Computed values

GGA-PBEsol run on Br3Cl3Cs2Pb2 (P4mm) finished: ΔE vs. Pmmm order = 4.426 meV/atom
r2SCAN meta-GGA run on IrRh (P4/mmm) (remark: doubtful) finished: ΔE vs. Pmmm order = -0.917 meV/atom
rSCAN run on ordered Na0.25Rb0.75H (C2) (remark: doubtful: it includes the strain energy of another functional's geometry) finished: ΔE vs. Pmmm order = -7.317 meV/atom
MACE-MPA-0 (machine-learned potential) run on CuIrNi2 (Cmcm) finished: ΔE vs. Pmmm order = -19.92 meV/atom